Calculated properties

crystal & symmetry & system & theory & remark & result \\
\hline
Au$_{2}$BaGeS$_{4}$ & I222, orthorhombic & at 300 K & r²SCAN+rVV10 & - & κ-weighted median phonon group velocity for transport along the most conductive direction 1.2 km/s; median lifetime of the phonons responsible for heat conduction along the easiest heat-flow direction 9.5 ps \\
As$_{2}$La$_{4}$O$_{3}$S$_{6}$ & Iba2, orthorhombic & - & r²SCAN & signs depend on the cell's orientation & piezoelectric charge constant (d$_{15}$) 6.6 pC/N; piezoelectric charge constant (d$_{24}$) 0.8 pC/N; piezoelectric charge constant (d$_{31}$) 0.0 pC/N; piezoelectric charge constant (d$_{32}$) 2.2 pC/N; piezoelectric charge constant (d$_{33}$) -0.6 pC/N \\